Relaxed structures from a DFT study of interstitial H near the interface of Al2O3 on cation-terminated In0.5Ga0.5As(001)

They can include metastable forms and reference structures, such as a clean host or a free molecule. Learned potentials proposed many of the starting structures, and made any amorphous part.

A periodic cell (Al58As48Ga28H3In28O98, charge -1), relaxed in r2SCAN:
263
Lattice="11.849 0 0 0 11.7451 0 0.4268 0.5867 31.418" pbc="T T T"
In 0.464 0.032 0.094
Ga 9.203 3.045 0.083
O 7.935 10.53 0.076
Ga 2.681 3.408 0.423
In 11.337 6.589 0.383
In 6.177 11.709 0.429
Ga 2.947 9.074 0.843
Ga 8.935 9.208 0.953
As 7.596 1.83 1.612
As 4.193 5.005 1.616
As 10.193 4.672 1.73
As 7.386 7.505 1.758
As 1.635 1.654 1.853
As 1.469 7.497 1.887
As 10.502 10.785 1.906
As 4.42 10.597 1.992
In 5.817 3.404 2.939
Ga 8.941 0.384 3.218
In 11.869 3.219 3.168
Ga 8.767 6.142 3.231
Ga 2.898 6.056 3.336
Ga 2.991 0.348 3.384
In 6.006 8.989 3.359
In 11.891 9.165 3.357
As 10.244 1.846 4.728
As 4.437 1.863 4.673
As 7.448 4.641 4.675
As 10.237 7.606 4.693
As 7.585 10.608 4.706
As 1.542 4.636 4.796
As 4.253 7.633 4.76
As 1.671 10.577 4.827
In 5.978 0.338 6.145
In 5.916 6.167 6.147
Ga 8.917 9.113 6.15
In 11.851 0.342 6.161
Ga 3.007 3.223 6.176
Ga 8.858 3.26 6.173
In 11.83 6.182 6.197
Ga 3.005 9.111 6.266
As 7.536 7.647 7.625
As 10.28 10.58 7.638
As 1.635 1.772 7.657
As 7.551 1.777 7.681
As 4.35 4.702 7.659
As 10.234 4.712 7.665
As 1.608 7.637 7.682
As 4.386 10.618 7.664
Ga 3.001 0.314 9.11
Ga 8.933 0.301 9.102
In 5.964 3.265 9.124
In 11.875 3.252 9.096
Ga 2.994 6.17 9.099
Ga 8.899 6.197 9.098
In 5.965 9.124 9.105
In 11.865 9.126 9.117
As 4.365 1.79 10.586
As 10.305 1.762 10.589
As 1.617 4.74 10.575
As 7.567 4.743 10.602
As 4.376 7.622 10.575
As 10.285 7.633 10.591
As 1.621 10.598 10.579
As 7.576 10.576 10.584
In 6.019 0.355 12.022
Ga 2.992 3.277 11.997
Ga 8.961 3.275 12.016
Ga 2.975 9.087 11.973
Ga 8.925 9.092 12.034
In 11.9 0.31 12.083
In 5.996 6.209 12.087
In 11.901 6.197 12.079
As 4.368 10.56 13.362
As 1.63 1.87 13.498
As 7.61 1.852 13.5
As 4.371 4.707 13.495
As 10.28 10.537 13.511
As 10.343 4.684 13.554
As 7.624 7.641 13.593
As 1.636 7.693 13.557
Ga 3.051 0.324 14.749
Ga 8.981 0.353 14.904
Ga 3.018 6.17 14.932
In 5.974 9.215 14.891
In 5.945 3.246 14.986
Ga 8.997 6.108 15.046
In 11.933 3.284 15.114
In 11.788 9.053 15.058
As 1.58 10.765 16.219
As 4.491 1.523 16.326
As 7.465 10.816 16.329
As 4.476 7.632 16.353
As 10.378 1.643 16.509
As 7.635 4.578 16.505
As 1.755 4.779 16.517
As 10.365 7.483 16.669
Ga 2.887 9.114 17.391
Ga 8.775 9.162 17.501
Ga 3.078 2.97 17.62
In 6.419 6.518 17.702
In 0.432 0.565 18.049
Ga 8.896 2.889 17.999
O 1.52 8.066 18.163
In 6.117 0.485 18.263
In 0.432 6.262 18.309
O 7.384 8.213 18.386
O 1.656 2.18 18.609
O 7.93 1.512 18.916
O 4.369 3.387 18.924
H 9.632 3.799 19.018
O 2.83 10.108 19.07
O 8.796 10.186 19.161
O 3.493 6.133 19.417
O 4.391 0.767 19.596
Al 1.352 9.098 19.56
Al 4.644 4.902 19.722
O 6.173 5.838 19.704
Al 7.255 9.357 19.746
O 5.757 10.279 19.687
O 0.735 4.692 19.761
O 11.485 9.369 19.835
O 11.74 11.788 20.007
Al 1.213 3.04 20.085
Al 10.243 10.695 20.143
Al 4.091 10.848 20.116
O 11.74 6.993 20.455
Al 4.459 2.325 20.567
Al 8.065 1.541 20.739
O 6.359 2.353 20.79
O 11.519 2.563 20.81
Al 3.131 6.922 20.873
O 2.266 8.413 20.914
O 9.636 0.515 21.122
O 2.679 3.036 21.091
Al 6.347 6.765 21.206
O 7.334 8.248 21.174
Al 0.457 5.577 21.259
Al 11.03 8.37 21.349
O 4.808 4.172 21.355
O 8.648 3.14 21.499
O 9.646 9.652 21.523
Al 11.496 0.925 21.665
Al 6.79 3.784 21.796
O 2.162 5.764 21.844
O 4.706 7.23 21.766
O 3.263 10.693 21.775
O 7.367 12.015 21.92
Al 10.368 3.347 21.969
O 4.45 1.291 22.15
O 11.013 4.957 22.312
O 7.036 5.523 22.259
O 1.356 0.963 22.354
Al 3.155 4.297 22.386
Al 2.165 9.367 22.429
O 9.96 7.403 22.527
Al 8.555 8.519 22.532
O 0.366 9.098 22.49
Al 3.011 0.459 22.741
Al 6.112 1.217 22.742
Al 9.007 11.403 22.701
O 11.124 2.271 23.201
O 10.881 11.479 23.153
O 6.484 2.902 23.276
Al 4.226 7.071 23.492
O 1.819 3.74 23.636
O 4.136 5.292 23.571
O 2.963 8.261 23.579
O 8.404 9.956 23.641
Al 10.358 6.091 23.702
Al 1.203 2.049 23.796
Al 11.829 10.194 23.838
O 8.92 1.108 23.855
O 7.597 7.589 23.894
Al 7.402 5.821 23.992
O 1.772 10.387 24.045
O 8.964 4.932 24.168
O 2.929 1.27 24.336
H 8.115 1.148 24.384
O 12.058 6.223 24.416
O 6.137 0.812 24.486
Al 10.489 1.402 24.76
Al 1.41 4.978 24.868
Al 6.319 2.879 25.018
Al 7.805 9.013 25.019
O 6.397 4.814 25.054
O 4.99 7.207 25.053
Al 2.47 9.119 25.081
O 0.405 1.253 25.16
O 11.116 9.364 25.209
Al 4.667 5.434 25.347
O 9.854 7.059 25.269
O 6.214 9.677 25.423
Al 8.949 3.883 25.624
O 2.866 5.573 25.642
Al 11.632 7.582 25.645
O 10.474 3.067 25.715
Al 6.121 11.399 25.801
Al 3.74 1.384 25.901
O 7.819 2.575 25.903
O 4.811 2.877 25.981
O 1.416 8.152 26.101
O 9.806 12.018 26.136
O 3.613 9.248 26.329
O 1.068 4.168 26.409
Al 5.245 8.481 26.503
O 8.674 9.392 26.527
Al 10.353 10.283 26.631
O 4.651 11.816 26.612
Al 0.84 0.881 26.808
Al 9.593 6.537 26.943
O 6.771 7.347 26.948
O 12.155 11.012 27.034
O 2.462 1.423 27.124
O 9.02 4.888 27.076
O 11.338 6.586 27.13
Al 11.497 3.473 27.164
O 4.716 5.288 27.161
O 7.036 12.014 27.193
Al 8.595 1.091 27.252
Al 2.628 4.995 27.317
Al 2.563 8.121 27.558
Al 5.023 3.578 27.773
O 11.672 1.869 27.855
Al 7.73 8.62 27.937
Al 6.044 6.115 28.046
O 4.255 7.677 28.01
O 6.051 9.437 28.136
O 1.98 6.431 28.17
O 10.801 9.351 28.21
O 9.143 2.483 28.267
O 3.24 3.667 28.277
O 6.633 4.39 28.33
O 8.974 7.303 28.353
Al 5.462 12.053 28.355
O 5.021 2.025 28.554
Al 8.371 4.026 28.565
Al 12.156 6.111 28.593
Al 12.186 10.319 28.644
O 11.83 4.364 28.726
O 1.913 9.436 28.723
Al 3.157 1.851 28.804
O 9.28 11.895 28.758
O 3.758 11.804 29.123
Al 10.607 1.283 29.196
Al 5.201 8.395 29.325
O 8.388 9.337 29.431
Al 9.991 8.337 29.477
O 6.16 6.946 29.617
Al 3.039 10.385 29.744
O 11.765 11.652 29.733
O 11.403 7.092 29.768
Al 8.136 11.011 29.758
O 6.529 11.772 29.789
O 1.784 2.015 29.929
Al 0.697 3.406 30.094
O 8.895 4.549 30.117
O 4.196 9.235 30.484
O 10.986 2.487 30.583
H 4.13 3.298 30.863
O 1.487 4.589 31.09
O 10.379 8.766 31.195
O 2.195 10.721 31.239
In 7.064 5.833 31.395

A periodic cell (Al58As48Ga28H3In28O98, charge -1), relaxed in r2SCAN:
263
Lattice="11.849 0 0 0 11.7451 0 0.4268 0.5867 31.418" pbc="T T T"
In 0.447 0.124 0.079
Ga 9.175 3.136 0.056
O 8.042 10.694 0.071
Ga 2.753 3.382 0.349
In 11.408 6.661 0.331
In 6.24 0.073 0.466
Ga 2.923 9.192 0.893
Ga 9.011 9.32 0.904
As 4.348 4.916 1.552
As 7.676 1.89 1.654
As 10.25 4.737 1.673
As 7.499 7.568 1.735
As 1.691 1.692 1.832
As 1.526 7.524 1.876
As 10.573 10.833 1.935
As 4.466 10.669 1.993
In 5.905 3.383 3.013
In 0.068 3.262 3.127
Ga 9.01 0.422 3.238
Ga 3.033 6.092 3.249
Ga 8.853 6.165 3.216
In 6.029 9.022 3.326
Ga 3.034 0.387 3.386
In 0.09 9.171 3.366
As 4.482 1.867 4.692
As 10.319 1.885 4.72
As 1.648 4.661 4.713
As 7.525 4.682 4.676
As 4.322 7.64 4.737
As 10.291 7.616 4.689
As 7.639 10.614 4.673
As 1.722 10.595 4.814
In 6.031 0.323 6.139
In 11.915 6.17 6.149
Ga 8.958 9.121 6.139
In 11.903 0.356 6.162
Ga 3.05 3.245 6.164
Ga 8.925 3.281 6.175
In 5.974 6.181 6.156
Ga 3.051 9.117 6.249
As 1.686 1.789 7.641
As 4.399 4.705 7.645
As 10.314 4.723 7.641
As 7.586 7.663 7.618
As 4.439 10.607 7.649
As 10.324 10.58 7.615
As 7.598 1.781 7.653
As 1.653 7.635 7.655
Ga 3.043 0.309 9.088
Ga 8.97 0.296 9.083
In 11.916 3.243 9.098
In 6.005 3.252 9.119
Ga 3.031 6.165 9.084
Ga 8.955 6.194 9.075
In 6 9.113 9.112
In 11.901 9.113 9.103
As 1.661 10.588 10.547
As 10.336 1.747 10.568
As 4.405 1.769 10.572
As 1.659 4.729 10.566
As 7.62 4.735 10.57
As 4.409 7.601 10.559
As 10.324 7.62 10.582
As 7.617 10.568 10.572
In 6.047 0.327 12.023
Ga 3.027 3.253 11.992
Ga 8.986 3.251 11.999
Ga 2.993 9.06 11.951
Ga 8.953 9.073 12.032
In 11.923 0.278 12.053
In 6.031 6.178 12.06
In 11.926 6.17 12.08
As 4.391 10.516 13.343
As 1.643 1.835 13.469
As 7.634 1.833 13.49
As 10.358 4.65 13.544
As 4.419 4.675 13.48
As 1.66 7.668 13.547
As 10.317 10.514 13.5
As 7.636 7.61 13.574
Ga 3.066 0.285 14.718
Ga 8.992 0.311 14.885
Ga 3.041 6.126 14.907
In 5.976 9.163 14.893
In 5.961 3.2 14.994
Ga 9.013 6.083 15.039
In 11.943 3.234 15.099
In 11.788 8.997 15.056
As 1.62 10.693 16.194
As 4.497 1.469 16.313
As 7.467 10.781 16.308
As 4.479 7.569 16.364
As 10.381 1.602 16.508
As 7.655 4.531 16.516
As 1.793 4.708 16.49
As 10.37 7.431 16.67
Ga 2.882 9.04 17.418
Ga 8.735 9.085 17.438
Ga 3.08 2.898 17.596
In 6.392 6.419 17.742
In 0.464 0.495 17.982
Ga 8.915 2.859 18.019
O 1.511 7.987 18.17
In 6.122 0.446 18.262
In 0.453 6.149 18.282
O 7.349 8.137 18.349
O 1.66 2.11 18.603
O 7.927 1.527 18.963
O 4.318 3.311 18.961
H 9.673 3.763 19.042
O 2.812 10.003 19.111
O 8.757 10.093 19.112
O 3.366 6.052 19.521
O 4.354 0.674 19.615
Al 1.346 8.971 19.597
Al 4.556 4.845 19.742
Al 7.212 9.248 19.718
O 0.815 4.604 19.824
O 6.053 5.825 19.771
O 11.463 9.284 19.838
O 5.727 10.178 19.778
O 11.758 11.697 19.94
Al 10.23 10.621 20.019
Al 1.229 2.932 20.093
Al 4.062 10.761 20.158
Al 4.44 2.197 20.582
O 11.84 6.971 20.55
Al 8.088 1.523 20.778
O 11.543 2.458 20.842
O 6.349 2.251 20.881
O 9.636 0.417 20.995
Al 3.124 6.852 21
O 2.25 8.338 20.991
O 2.649 2.845 21.167
O 7.255 8.163 21.176
Al 0.541 5.523 21.271
Al 6.207 6.709 21.327
O 4.737 4.055 21.352
Al 11.039 8.349 21.367
O 9.57 9.624 21.461
Al 11.467 0.79 21.587
O 8.698 3.024 21.63
O 3.193 10.628 21.817
Al 10.418 3.293 21.946
Al 6.504 3.74 21.894
O 2.195 5.679 22.029
O 4.582 6.975 21.995
O 7.532 12.051 22.119
O 4.458 1.122 22.189
O 11.051 4.912 22.262
O 6.966 5.43 22.307
O 1.254 0.863 22.428
Al 3.089 4.075 22.459
O 9.924 7.395 22.474
Al 8.473 8.456 22.517
O 0.312 9.149 22.536
Al 2.139 9.293 22.499
Al 9.081 11.123 22.509
Al 6.113 1.123 22.805
Al 2.946 12.146 22.78
O 10.78 11.482 23.079
O 11.014 2.301 23.286
O 6.296 2.819 23.347
H 8.587 2.653 23.405
Al 10.377 6.044 23.507
O 1.622 3.741 23.629
O 4.177 4.785 23.682
O 2.864 8.125 23.653
O 8.528 9.875 23.664
Al 1.079 2.035 23.81
Al 3.788 6.595 23.769
O 7.6 7.596 23.854
Al 11.797 10.285 23.883
Al 7.43 5.871 23.98
O 1.772 10.342 24.126
O 9.06 5.172 24.246
O 2.863 1.31 24.332
O 8.614 2.447 24.359
O 11.825 6.375 24.47
O 6.267 0.71 24.563
Al 1.235 5.101 24.781
O 5.216 6.785 24.811
Al 10.342 1.814 24.949
Al 6.606 2.472 25.069
O 6.806 4.643 25.111
Al 8.181 8.878 25.127
Al 2.399 8.997 25.133
O 12.125 1.43 25.244
Al 5.036 4.902 25.235
O 2.697 5.922 25.289
O 6.359 9.543 25.344
O 11.007 9.571 25.272
O 9.509 7.543 25.567
Al 8.685 3.986 25.658
Al 11.417 7.792 25.769
Al 3.763 1.382 25.872
O 4.908 2.939 25.856
O 10.38 3.386 25.9
Al 5.391 8.184 25.937
Al 6.174 11.237 25.852
O 9.647 0.535 26.073
O 1.257 8.31 26.249
O 3.728 8.777 26.239
O 1.131 4.284 26.353
O 7.642 2.673 26.516
O 4.614 11.718 26.498
O 8.572 9.684 26.698
Al 10.233 10.544 26.75
Al 0.796 1.025 26.849
O 4.611 5.311 26.94
O 2.466 1.443 27.093
Al 2.68 5.09 27.082
O 11.181 6.538 27.085
Al 9.411 6.6 27.066
O 6.606 7.46 27.054
O 12.034 11.192 27.085
Al 11.547 3.661 27.189
O 8.764 4.993 27.173
O 6.984 11.969 27.252
Al 8.458 1.238 27.352
Al 2.621 8.092 27.63
Al 4.999 3.607 27.74
O 11.644 2.043 27.882
O 1.954 6.438 28.018
O 3.224 3.736 28.148
Al 7.624 8.799 28.06
Al 5.689 6.31 28.167
O 10.819 9.412 28.208
O 4.988 2.002 28.401
O 4.204 7.532 28.389
O 6.022 9.699 28.425
Al 5.478 11.978 28.385
O 6.367 4.57 28.476
Al 12.141 6.204 28.509
O 8.88 7.44 28.453
O 9.039 2.526 28.595
Al 8.132 4.075 28.61
Al 12.184 10.405 28.644
O 9.344 11.899 28.635
O 1.951 9.525 28.693
Al 3.163 1.898 28.751
O 11.849 4.482 28.751
O 3.767 11.845 29.137
Al 10.55 1.428 29.196
Al 9.99 8.449 29.481
Al 5.199 8.537 29.455
O 8.419 9.466 29.53
O 6.247 7.127 29.718
O 11.442 7.187 29.715
O 11.742 11.762 29.735
Al 3.021 10.454 29.786
Al 8.172 11.149 29.756
O 6.61 12.005 29.831
O 1.802 2.094 29.889
Al 0.733 3.497 30.084
O 8.572 4.655 30.239
O 10.998 2.625 30.601
O 4.161 9.342 30.595
H 4.174 3.275 30.758
O 1.57 4.639 31.091
O 10.46 8.848 31.187
O 2.149 10.796 31.262
In 7.102 6.085 31.383

A periodic cell (Al58As48Ga28H3In28O98, charge +1), relaxed in HSE06:
263
Lattice="11.849 0 0 0 11.7451 0 0.4268 0.5867 31.418" pbc="T T T"
In 6.511 5.558 0.015
In 0.46 0.027 0.078
Ga 9.116 3.086 0.131
O 7.928 10.534 0.052
Ga 2.67 3.218 0.27
In 11.38 6.612 0.335
In 6.175 11.699 0.427
Ga 2.945 9.099 0.803
Ga 8.985 9.242 0.86
As 4.403 4.665 1.522
As 7.648 1.74 1.645
As 10.277 4.662 1.688
As 7.543 7.413 1.733
As 1.67 1.595 1.845
As 1.565 7.43 1.819
As 10.567 10.722 1.911
As 4.454 10.555 1.976
In 0.074 3.172 3.15
In 5.951 3.206 3.088
Ga 9.034 0.325 3.239
Ga 3.125 6.039 3.188
Ga 8.895 6.028 3.257
In 6.02 8.91 3.29
In 0.119 9.069 3.339
Ga 3.034 0.286 3.386
As 1.709 4.603 4.639
As 7.647 10.499 4.627
As 4.482 1.748 4.715
As 10.325 1.802 4.724
As 7.528 4.587 4.698
As 4.355 7.55 4.732
As 10.319 7.533 4.676
As 1.71 10.512 4.803
In 6.06 0.213 6.142
In 0.118 6.096 6.127
Ga 8.983 9.044 6.138
In 11.914 0.282 6.171
Ga 3.065 3.183 6.161
Ga 8.941 3.2 6.196
In 5.996 6.103 6.178
Ga 3.054 9.047 6.239
As 1.686 1.735 7.632
As 7.604 1.705 7.65
As 4.406 4.647 7.647
As 10.346 4.664 7.622
As 1.665 7.575 7.649
As 7.597 7.605 7.616
As 4.445 10.533 7.644
As 10.33 10.524 7.615
Ga 8.983 0.244 9.104
Ga 3.058 0.264 9.09
In 6.015 3.193 9.112
In 11.933 3.197 9.109
Ga 3.048 6.121 9.101
Ga 8.987 6.148 9.075
In 6.017 9.063 9.121
In 11.917 9.067 9.099
As 1.661 10.555 10.547
As 4.412 1.737 10.57
As 10.351 1.713 10.577
As 1.66 4.699 10.569
As 7.619 4.695 10.553
As 4.423 7.572 10.573
As 10.342 7.589 10.577
As 7.613 10.535 10.578
In 6.053 0.309 12.03
Ga 3.034 3.231 11.997
Ga 8.996 3.233 12.006
Ga 8.966 9.049 12.03
Ga 3.013 9.052 11.971
In 11.946 0.264 12.077
In 6.05 6.15 12.073
In 11.946 6.158 12.084
As 4.396 10.529 13.366
As 1.656 1.832 13.493
As 7.63 1.822 13.492
As 4.413 4.67 13.483
As 10.372 4.652 13.538
As 10.317 10.505 13.498
As 7.648 7.604 13.577
As 1.663 7.668 13.551
Ga 3.074 0.292 14.768
Ga 9.002 0.316 14.897
Ga 3.05 6.141 14.928
In 5.998 9.176 14.891
In 5.972 3.217 14.992
Ga 9.024 6.079 15.041
In 11.949 3.254 15.104
In 11.82 9.037 15.06
As 1.588 10.75 16.242
As 4.501 1.519 16.343
As 7.47 10.793 16.321
As 4.493 7.608 16.358
As 10.382 1.629 16.498
As 7.65 4.566 16.501
As 1.757 4.761 16.505
As 10.384 7.472 16.657
Ga 2.897 9.09 17.413
Ga 8.779 9.142 17.506
Ga 3.07 2.965 17.639
In 6.432 6.496 17.717
Ga 8.882 2.859 18.001
In 0.42 0.571 18.053
O 1.525 8.052 18.186
In 6.106 0.461 18.264
In 0.437 6.258 18.296
O 7.383 8.199 18.387
O 1.63 2.193 18.617
O 7.887 1.507 18.93
O 4.348 3.394 18.947
H 9.616 3.76 19.035
O 2.842 10.088 19.084
O 8.791 10.175 19.155
O 3.473 6.132 19.44
O 4.394 0.771 19.615
Al 1.351 9.088 19.576
Al 4.624 4.907 19.748
O 6.153 5.839 19.717
Al 7.249 9.351 19.735
O 5.762 10.298 19.683
O 0.69 4.713 19.766
O 11.5 9.405 19.853
O 11.676 11.832 19.995
Al 1.186 3.062 20.088
Al 4.085 10.855 20.127
Al 10.222 10.701 20.151
O 11.728 7.026 20.46
Al 4.441 2.337 20.574
Al 8.025 1.56 20.75
O 6.338 2.381 20.814
O 11.499 2.587 20.831
Al 3.106 6.931 20.886
O 2.258 8.429 20.944
O 9.593 0.524 21.145
O 2.648 3.057 21.096
Al 6.325 6.776 21.213
O 7.313 8.257 21.174
Al 0.42 5.606 21.262
O 4.787 4.176 21.382
Al 11.024 8.396 21.361
O 8.632 3.142 21.537
O 9.639 9.647 21.512
Al 11.45 0.945 21.664
Al 6.757 3.803 21.82
O 4.685 7.242 21.772
O 3.239 10.728 21.788
O 2.126 5.781 21.853
Al 10.357 3.383 21.969
O 7.337 12.068 21.978
O 4.411 1.336 22.172
O 10.973 4.996 22.323
O 7.005 5.539 22.282
O 1.302 0.982 22.372
Al 3.113 4.314 22.385
Al 2.15 9.396 22.446
O 9.943 7.431 22.546
Al 8.542 8.546 22.521
O 0.352 9.137 22.508
Al 2.966 0.497 22.745
Al 8.971 11.47 22.741
Al 6.056 1.234 22.782
O 11.088 2.334 23.233
O 10.835 11.521 23.191
O 6.572 2.887 23.313
Al 4.201 7.088 23.488
H 8.322 1.903 23.599
O 1.781 3.772 23.641
O 4.105 5.309 23.563
O 2.957 8.294 23.598
O 8.388 9.992 23.626
Al 10.312 6.126 23.721
Al 1.151 2.087 23.798
Al 11.805 10.235 23.845
O 8.866 1.17 23.901
O 7.574 7.627 23.903
Al 7.351 5.858 24.014
O 1.75 10.408 24.072
O 8.915 4.985 24.24
O 2.868 1.291 24.348
O 12.004 6.265 24.434
O 5.953 0.888 24.538
Al 10.433 1.492 24.794
Al 1.364 5.023 24.85
O 4.998 7.211 25.04
Al 7.802 9.064 25.002
Al 6.277 2.838 25.051
O 6.358 4.814 25.063
Al 2.443 9.133 25.094
O 0.347 1.368 25.199
O 11.089 9.423 25.228
Al 4.628 5.434 25.317
O 9.808 7.118 25.294
O 6.205 9.725 25.43
O 2.818 5.626 25.608
Al 11.588 7.636 25.649
Al 8.847 3.972 25.722
O 10.38 3.155 25.784
Al 6.083 11.449 25.826
Al 3.708 1.393 25.898
O 7.756 2.633 26.01
O 4.754 2.908 25.998
O 1.378 8.193 26.122
O 9.764 12.111 26.165
O 1.035 4.231 26.416
O 3.603 9.198 26.351
Al 5.259 8.493 26.458
O 8.648 9.446 26.526
Al 10.321 10.369 26.626
O 4.604 11.825 26.656
Al 0.788 0.969 26.827
Al 9.547 6.585 26.957
O 6.728 7.383 26.998
O 12.114 11.099 27.043
O 2.426 1.459 27.136
O 4.617 5.31 27.129
O 11.294 6.617 27.124
Al 11.463 3.55 27.166
O 8.91 4.965 27.189
O 6.99 12.076 27.218
Al 8.52 1.229 27.251
Al 2.601 5.027 27.277
Al 2.563 8.134 27.553
Al 4.951 3.621 27.766
O 11.607 1.955 27.886
Al 7.722 8.677 27.926
Al 5.844 6.223 28.066
O 4.298 7.647 28.052
O 6.05 9.492 28.146
O 1.975 6.466 28.158
O 10.789 9.415 28.199
O 3.178 3.712 28.289
O 8.985 2.601 28.419
O 6.472 4.511 28.409
O 8.956 7.361 28.375
Al 5.427 12.118 28.363
O 4.979 2.08 28.562
Al 12.148 6.158 28.554
Al 12.167 10.385 28.63
Al 8.188 4.144 28.684
O 11.778 4.43 28.738
O 1.901 9.485 28.704
O 9.236 11.985 28.749
Al 3.115 1.897 28.803
Al 10.543 1.355 29.212
O 3.727 11.87 29.158
Al 5.206 8.489 29.322
Al 10.001 8.392 29.443
O 8.384 9.391 29.427
O 6.124 7.01 29.701
O 11.397 7.112 29.749
Al 3.013 10.433 29.723
Al 8.108 11.067 29.721
O 11.717 11.712 29.741
O 6.498 11.817 29.805
O 1.725 2.048 29.936
Al 0.639 3.445 30.077
O 8.396 4.675 30.405
O 4.183 9.294 30.463
O 10.881 2.607 30.576
H 4.145 3.14 30.731
O 1.511 4.562 31.086
O 10.431 8.793 31.152
O 2.169 10.724 31.228
